When orthorhombic TaAuZn2 [No. 65] is calculated with HSE06, the density of states within about 0.4 eV of the Fermi level is 0.304 states/eV per atom.
When the Cd_Sn defect in tetragonal Pd5SnGe [No. 123] (substituted fraction x = 1/4) is calculated with HISS, the density of states within about 0.4 eV of the Fermi level is 0.165 states/eV per atom.
We ran r2SCAN on the neutral Va_Pd defect (site 1 of 5) in tetragonal MgPd14In [No. 123] (supercell size: 32 atoms) and found that its density of states within about 0.4 eV of the Fermi level is 1.059 states/eV per atom.
When the K_Sr defect (3-fold site) in monoclinic Sr2Ag [No. 12] (substituted fraction x = 1/24) is calculated with r²SCAN+SOC, the density of states within about 0.4 eV of the Fermi level is 0.773 states/eV per atom.
When the Ga_Ge defect (5-fold site) in tetragonal Ni2ZrGe2 [No. 129] (substituted fraction x = 1/16) is calculated with rMS-RPBEl, the density of states within about 0.4 eV of the Fermi level is 0.530 states/eV per atom.
When the neutral Va_F defect (site 2 of 3) in monoclinic AgRhF5 [No. 15] (supercell size: 28 atoms) is calculated with r²SCAN+rVV10, the density of states within about 0.4 eV of the Fermi level is 0.482 states/eV per atom, the spin polarisation near the Fermi level is -53.61 %, the net spin moment of the cell is 2.985 μB and the largest spin moment on one atom is 0.430 μB.
When rhombohedral In4SbAs3Sn4S4 [No. 160] is calculated with r2SCAN, the density of states within about 0.4 eV of the Fermi level is 0.118 states/eV per atom and the energy of mixing from InSbSnS and InAsSnS in the R3m structure is 2.342 meV/atom.
We ran r2SCAN on the Ge_C defect in Ti3C2Si MAX phase (substituted fraction x = 1/16) and found that its density of states within about 0.4 eV of the Fermi level is 0.315 states/eV per atom.